| Compound | Space group | Functional | ρ(300 K) [μΩ·cm] |
|---|---|---|---|
| monoclinic Ti5ScN6 | C2/m, #12 | DFT (r2SCAN) | 24.1 |
| cubic AgCuDy2 | Fm-3m, #225 | DFT-PBEsol | 18.7 |
| tetragonal Au9RhY5 | I4mm, #107 | DFT (r2SCAN) | 26.7 |
| rhombohedral Ta5B12 | R-3m, #166 | DFT (r2SCAN) | 13.6 |